perovskite SrTiO3 with 2 interstitial H and 1 Sr vacancy in 4 formula units, lowest arrangement found, stress-free, space group Cm, pseudocubic axes a ≤ b ≤ c, single domain at 0 K and fixed strain by DFT (PBEsol) (remark: the same calculation in r2SCAN+rVV10 missed its lab check; functionals disagree over twofold along one direction; the cell is polar, so this may be a frozen ferroelectric's response; omits the quantum motion that keeps real SrTiO3 non-polar) → Tr(ε$_{static}$)/3 51.7, static relative permittivity along the a axis 33.6, static dielectric tensor component ε$_{bb}$ 87.9, static dielectric constant along c 33.5
Ga2 Ni6 Y3 (space group #229), DFT-r2SCAN optimised crystal structure by HSE06 + Boltzmann transport with a constant mean free path (remark: the same calculation in r2SCAN missed its lab check) → ordinary Hall effect (OHE) coefficient at 295 K (weak field, negative for electrons) 0.143 ×10⁻¹⁰ m³/C
near-interface H interstitial in the m-HfO$_{2}$(001)/a-SiO$_{2}$ stack, on the a-SiO$_{2}$ side, 0.5 Å from interface 2, bonds: 1 O at charge +1, 2 Hf at charge -1 by DFT (r2SCAN) (remark: one site in one model; shallow levels aren't counted) → thermodynamically stable charge state at E$_{F}$ = E$_{VBM}$ of monoclinic HfO$_{2}$ 1 e, defect charge state favoured when the Fermi level sits at the conduction-band minimum of m-HfO$_{2}$ -1 e
Ag_5 adsorbed on pristine β-Mo$_{2}$N(001), unreacted with the surface by RPBE (remark: the same calculation in r2SCAN+rVV10 missed its lab check) → energy of the heaped or upright form less the flat-lying form 1.48 eV
amorphous HfO2 with 6.7 F per nm², ligand transfer F* + Si(CH3)4 → CH3* + SiF(CH3)3, which hands CH3 to a top Hf atom (originally bonded to 5 F and 1 O), 1.19 nm² cell by ωB97M-V//r2SCAN+rVV10 (remark: r2SCAN+rVV10 missed its lab check on barriers; one patch of a glass that a learned potential made; the surface is metastable, as it has a lower form) → activation energy from the adsorbed state 1.95 eV, TS energy relative to separated reactants 1.24 eV, reverse barrier from the adsorbed products 1.12 eV, max_(i<j) (E$_{j}$ − E$_{i}$) along the reaction path, including desorption 1.95 eV
[Ru(NH$_{3}$)$_{2}$(H$_{2}$O)$_{4}$]³⁺(aq) + NH$_{3}$(aq) ⇌ [Ru(NH$_{3}$)$_{3}$(H$_{2}$O)$_{3}$]³⁺(aq) + H$_{2}$O by r2SCAN-D4/SMD//B3LYP-D4 with no outer waters (remark: the same calculation in ωB97M-V/SMD missed its lab check; the method's mean absolute error on like measurements is 8.8 log units) → binding constant expressed as log10 K at 25 °C 10.1
reaction Ru(acac)* → Ru* + acac* on Ru(10-11), acac: acetylacetonate by RPBE//rev-vdW-DF2 (remark: this method puts whole depositions too far uphill; close to its periodic image, so may depend on the cell's size) → ΔE$_{r}$ (each adsorbed species calculated separately) -0.08 eV
formation of W(SiH$_{2}$ClO)ClF$_{4}$ from WOF$_{4}$ and SiH$_{2}$Cl$_{2}$ via gas-phase addition by transition-state theory with Eckart tunneling on PBE0-D3(BJ)//ωB97X-D3(BJ) (remark: not checked against measurements; may be far slower at low pressure) → log10 of the bimolecular rate constant in cm³/(molecule·s) at 100 °C (high-pressure limit) -25.5, log10 of the bimolecular rate constant in cm³/(molecule·s) at 200 °C (high-pressure limit) -23.2, log10 of the bimolecular rate constant in cm³/(molecule·s) at 300 °C (high-pressure limit) -21.7, log10 of the bimolecular rate constant in cm³/(molecule·s) at 400 °C (high-pressure limit) -20.6
amorphous InGaZnO4, O atom (bonded to 1 In, 2 Ga and 1 Zn; 3.75 Å from the defect) at interstitial H (charge -1; as a hydroxyl; nearest metals Ga at 2.3 Å, Ga at 2.4 Å, Zn at 2.4 Å, In at 2.6 Å and Zn at 2.7 Å) by LAK on r2SCAN geometries (remark: such values missed their lab check; a learned potential made the glass; it may ionize in a larger cell; metals trap two of the electrons, and in HSE06 such forms are almost never as stable as charge +1; includes a lasting rearrangement of the glass) → ¹⁷O C_Q 3.69 MHz
isolated neutral N–Nb atom pair, lowest state found, a positive value means Nb is the positive end of the dipole by scalar-relativistic r2SCAN → electric dipole moment at an internuclear distance of 0.15 Å 2.59 D, electric dipole moment at an internuclear distance of 0.2 Å 2.51 D, electric dipole moment at an internuclear distance of 0.25 Å 0.23 D, electric dipole moment at an internuclear distance of 0.3 Å 0.43 D, electric dipole moment at an internuclear distance of 0.35 Å 0.73 D, electric dipole moment at an internuclear distance of 0.4 Å 0.80 D
In-substituted AlN in the layered hexagonal phase, kept flat, with In at 8.33% cation-site occupancy, Al$_{44}$In$_{4}$N$_{48}$ SQS supercell, one configuration, coherent with wurtzite (0001) at +2% biaxial strain by HSE06 on r2SCAN+rVV10 geometries (remark: not checked against measurements) → energy referenced to the wurtzite film 324.1 meV per formula unit
adsorbed Si$_{2}$H$_{6}$ + adsorbed F → adsorbed SiH$_{3}$SiH$_{2}$ + adsorbed HF on Si-terminated TaSi$_{2}$(10$\bar{1}$2) by harmonic transition-state theory on r2SCAN+rVV10//rev-vdW-DF2 (remark: the same calculation in rev-vdW-DF2 missed its lab check on barriers; an adsorbate has partly split; a lower path, on which other bonds change too, may exist; a much lower path may exist) → 200 °C forward rate constant per site at unit coverages, log10(k/s⁻¹) -11.1, 300 °C forward rate constant per site at unit coverages, log10(k/s⁻¹) -6.5, 400 °C forward rate constant per site at unit coverages, log10(k/s⁻¹) -3.3
decomposition SiH$_{2}$N(CH$_{3}$)$_{2}$* → SiHN(CH$_{3}$)$_{2}$* + H* over Si-terminated IrSi(011), indexed with b < a < c by r2SCAN+rVV10//rev-vdW-DF2 (remark: not checked against measurements) → ΔE$_{r}$ (each adsorbed species calculated separately) -0.28 eV
initially bare anatase TiO2(101), after replacing 1.7 O per nm² by S, reaction O(surface) + 1/2 S2(g) → S(surface) + 1/2 O2(g), 1.16 nm² surface cell by rev-vdW-DF2//r2SCAN+rVV10 (remark: not checked against measurements) → average reaction energy from zero to this coverage 1.88 eV
inward diffusion of O at the Si-terminated C54-TiSi2(111) surface, axes a < b < c, the most weakly bound atom of an adsorbed layer of 4.4 O atoms/nm² (3 per cell), with the others left on the surface, from its most stable site on the surface to that up to 2.15 Å deep by r2SCAN+rVV10 + harmonic transition-state theory on rescaled rev-vdW-DF2 geometries and vibrations (remark: not checked against measurements; the clean surface is partly reconstructed) → lg(k/s⁻¹) at 200 °C -3.9, lg(k/s⁻¹) at 300 °C -1.0, lg(k/s⁻¹) at 400 °C 1.0
Si(100)-(2×1) with every dimer capped by one OH and one H, the OH groups aligned on one side of the row, Cl atom (in BCl2; bonded to B; one of 2 alike) of reacted BCl3 (split into BCl2HO (with OH from the slab, with no bond to the surface) and Cl (on Si)), adsorbed at an areal density of 0.85/nm² by PBEsol ΔSCF on r2SCAN+rVV10 geometries (remark: not checked against measurements; other products may be lower) → Cl 2p3/2 CLS vs. B-bonded Cl in gas-phase BCl$_{3}$ -2.35 eV
InGaZnO$_{4}$ (R3m) with [Sn_In] = 4.9×10²⁰ cm⁻³ (4% of all In sites), Ga and Zn ordered into separate layers, periodic impurities in the neutral charge state, lattice vectors from r2SCAN before doping, SOC off by TASK on r2SCAN geometries (remark: not checked against measurements) → v$_{doped}$/v$_{undoped}$ (band velocity at the Fermi surface, supercell folding corrected) 0.99, Fermi-surface spectral weight of the unfolded band 98 %, projection of the band onto Sn atoms at the Fermi surface 2.5 %, fraction of the band on the replaced host atom prior to doping, at the Fermi surface 1.1 %
polar Pca2₁ phase of Hf$_{0.5}$Zr$_{0.5}$O$_{2}$ with 12.5 cat.% Al and compensating vacancies on 3.12% of O sites, (001) epitaxial film, 0% biaxial strain, alloy modeled by one Hf$_{14}$Zr$_{14}$Al$_{4}$O$_{62}$ SQS by r2SCAN+rVV10 (remark: a more distorted form of the stress-free polar phase is lower) → Z*(Al), mean 3.33 e, Z*(Hf), mean 5.15 e, Z*(Zr), mean 5.24 e, Z*(O), mean -2.56 e
gaseous GeMe3F, name: fluorotrimethylgermane by CCSD(T)//ωB97X-D3(BJ) (remark: not checked against measurements) → vertical ionisation energy (VIE) 10.76 eV, adiabatic ionization energy 9.73 eV
bare Mo(110) versus amorphous Si$_{3}$N$_{4}$ with 4.3 NH$_{2}$ and 4.3 NH per nm², initial uptake of MoCl5 after the inhibitor 2,2,6,6-tetramethyl-3,5-heptanedione (enol) (100 Pa; a full layer wherever it stays), gas-phase precursor at a pressure of 10 Pa by transition-state theory on r2SCAN+rVV10 (no better than guessing on published processes) (remark: this method missed its lab check on sticking probabilities; first steps on ideal surfaces, not a film's selectivity; one patch of a glass that a learned potential made; the slab has a lower form; this approach missed its lab check on selectivity; uptake on Mo(110) may be too high; uptake on Si3N4 may be too high) → log10 of the ratio of the uptake rate on Mo(110) to that on Si$_{3}$N$_{4}$ at 250 °C 0.0, log10 of the ratio of the uptake rate on Mo(110) to that on Si$_{3}$N$_{4}$ at 400 °C 0.1, log10 of the ratio of the uptake rate on Mo(110) to that on Si$_{3}$N$_{4}$ at 550 °C 0.5
a-InGaZnO (In:Ga:Zn = 2:1:3), In atom (bonded to 5 O; to 6 O without the defect; 3.70 Å from the defect) at interstitial H (charge -1; as H on metal; nearest metals Ga at 1.6 Å, Ga at 2.0 Å, Zn at 2.6 Å, Zn at 3.1 Å and In at 3.3 Å) by HSE06 on r2SCAN geometries (remark: such values missed their lab check, which had only other elements; a learned potential made the glass; usually not the lowest form at this charge) → ¹¹⁵In C_Q 276 MHz
gaseous VCl3(OEt), name: trichloro(ethoxo)vanadium by ωB97M-V//ωB97X-D3(BJ) → V 3d component of the MO emptied upon vertical ionization 70 %, Cl 3p component of the MO emptied upon vertical ionization 23 %, residual weight of the vertically ionized orbital after projecting out the occupied free-atom shells 4 %, RMS radius of the orbital vacated by vertical ionization 1.4 angstrom
P replacing Ni at the (101) twin boundary in NiSi with the MnP structure, most favorable segregation site, 1 solute per 1.01 nm² by DFT (r2SCAN) → closest P-Ni separation at the solute atom 2.20 angstrom, closest P-Si separation at the solute atom 2.46 angstrom, Bader partial charge of the P impurity atom -0.63 e, V$_{Voronoi}$ of the P solute 13.3 Å³
transition structure for forming AlH(CH$_{2}$)(CH$_{3}$) and NH$_{3}$ from AlH(CH$_{3}$)$_{2}$ and NH$_{2}$ by gas-phase abstraction, reaction path with spin multiplicity 2 by ωB97X-D3(BJ) → unsigned imaginary frequency ν$_{i}$ 1430 cm⁻¹, Al···N separation in the additional bonding contact between the reactants 1.92 angstrom, Al-N Mayer bond order (extra bond between the reactants) 0.72, net charge of the first reactant fragment from Hirshfeld population analysis 0.07 e, integrated spin density on the atoms of reactant 1 0.91
Al-terminated CsCl-type NiAl(111) roughened by a half-monolayer strip of its own atoms between two straight steps, about 14.0 Å between adjacent steps, 114 Å² simulation cell area by r2SCAN + Boltzmann transport (remark: this method missed its lab check on pure metals) → drift-momentum loss fraction 1 − p on electron scattering (specular = 0) 0.787, current-direction-averaged slope of film resistivity versus inverse thickness per surface, thick-film limit 12.43 μΩ cm nm, surface-scattering resistivity × thickness per surface of a thick film, for transport along the steps in the [10$\bar{1}$] direction 10.35 μΩ cm nm, (ρ − ρ$_{bulk}$)·t per surface of a thick film (current along [1$\bar{2}$1], ⊥ steps) 14.53 μΩ cm nm
wurtzite GaN (space group P63mc), Fe on Ga's site next to a vacancy of N, charge 0, spin 2, about Cs symmetry, nucleus: Fe with 3 N at 1.99 to 2.03 Å, part of the defect and with the most spin by DD-PBE0 on HSE06 geometries → site spin magnetisation (Voronoi-cell integration) 3.634 electrons
an N dangling bond (backed by two Ga and one Al) near the interface of Si3N4 on the polar faces of Al0.25Ga0.75N, 1.1 Å into the Al0.25Ga0.75N from interface 2, the N face, (000-1), of Al0.25Ga0.75N against Si3N4 by hybrid DFT (HSE06) (remark: one site in one model; this method missed its lab check) → Fermi-contact term A$_{iso}$ for N-14, atom of highest spin density, q = 0 31.8 MHz
the gas-phase reaction Ga(CH2Ph)Cl2 → GaCl2 + CH2Ph by ωB97M(2)//PBE0-D3(BJ) (remark: not checked against measurements) → bond dissociation energy at 298 K (as an enthalpy) 266.7 kJ mol⁻¹
β-trisilicon tetranitride, substitutional In impurity at the Si site (InSi) by DD-RSH-CAM (remark: a lower state may be missing; this method missed its lab check) → (0/-) defect level above the top of the valence band 1.36 eV, (0/-) defect level below the bottom of the conduction band 5.53 eV
I in place of one Si atom 1.9 Å below the Si-terminated NbSi2(10-12) surface by rev-vdW-DF2 (remark: metastable, as a structure with a displaced host atom lies over 1 eV lower) → I height above the topmost atoms of the clean surface -1.49 angstrom, off-site displacement of I 0.44 angstrom, shortest I–Nb distance 2.63 angstrom, shortest I–Si distance 2.81 angstrom, Bader effective charge of I -0.50 e, Δr$_{max}$ (host atoms) 1.06 angstrom
clean CoSi$_{2}$(111) surface with Si–Co–Si trilayer termination, surface Si atom (bonded to 3 Co and 2 Si, and to F of the adsorbate; 0.1 Å below the adsorbate-free surface's top heavy atom) beside reacted MoF6 (split into F4Mo (on Co and Si) and 2 × F (on Si)), adsorbed at an areal density of 0.91/nm² by RPBE ΔSCF on r2SCAN+rVV10 geometries (remark: its lab check passed, but had no case like this; other products may be lower) → Si 2p3/2 binding energy (referenced to the Fermi level, calibrated to one measured line) 100.11 eV, Si 2p3/2 core-level shift with respect to the substrate line 0.61 eV
a-InGaZnO (In:Ga:Zn = 3:1:2), O atom (bonded to 1 In, 1 Ga and 1 Zn; 3.39 Å from the defect) at interstitial H (charge +1; as a hydroxyl; nearest metals Zn at 2.3 Å, Zn at 2.3 Å, In at 2.6 Å, In at 2.9 Å and In at 3.0 Å) by DFT (r2SCAN) (remark: such values missed their lab check; a learned potential made the glass) → ¹⁷O C_Q 5.45 MHz, quadrupolar asymmetry 0.15